DFT results

non-crystalline SiO2 carrying 4.1 fluorine atoms per nm² of surface, N atom (bonded to 2 C, and to Si of the surface) of intact adsorbed 1,2,4-triazole, areal coverage of 0.69 per square nanometer | PBEsol ΔSCF on r2SCAN+rVV10 geometries (remark: its lab check passed, but had no case like this; one small patch, and a learned potential made the glass; the surface is metastable, as it has a lower form) | N 1s binding energy (referenced to the vacuum level of the adsorbate-free surface, calibrated to one measured line) 406.54 eV
amorphous Ga-Zn oxide (Ga:Zn = 1:5), Zn atom (bonded to 4 O; to 5 O without the defect; 2.54 Å from the defect) at an O vacancy (charge +2; the missing O was bonded to 4 Zn; nearest metals Zn at 2.1 Å, Zn at 2.4 Å, Zn at 2.5 Å, Zn at 2.5 Å and Zn at 3.0 Å) | r2SCAN meta-GGA (remark: not checked against measurements; a learned potential made the glass; without the cell's charged background, about 0.2 eV higher per unit of positive charge; with the core hole its sign may differ) | initial-state Zn 1s core-level binding energy shift relative to the Zn average in the defect-free film -0.21 eV | initial-state Zn 1s core-level binding energy shift relative to the same atom in the defect-free structure 0.23 eV
Co [P6_3/mmc, hexagonal], uniaxial strain ε_zz, z ⊥ (11-20), ε_xx = ε_yy = ε_xy = 0 | DFT (PBEsol) (remark: past the first instability in PBEsol) | effective elastic modulus of the slowest sound wave at tensile strain ε = 12% -1.5 GPa | effective elastic modulus of the slowest sound wave at tensile strain ε = 15% -14.5 GPa | effective elastic modulus of the slowest sound wave at tensile strain ε = 18% -13.2 GPa | effective elastic modulus of the slowest sound wave at tensile strain ε = 27% -21.5 GPa | effective elastic modulus of the slowest sound wave at tensile strain ε = 42% -5.7 GPa
diffusion of the interstitial N along the coincidence interface of tetragonal MoSi2(110) with Ti(0001), matched at 4:9 surface cells, rotated by 0.1°, Ti strained by 2.8% and 2.5% | r2SCAN meta-GGA (remark: this method missed its lab check; an idealized interface; the defect probably lies lower away from the interface) | diffusion barrier along [-111] 1.34 eV | in-plane hopping barrier perpendicular to [-111] 1.34 eV | excess migration barrier over bulk for the easiest direction 0.38 eV | migration barrier in the easiest direction minus the bulk's, plus the segregation energy -5.35 eV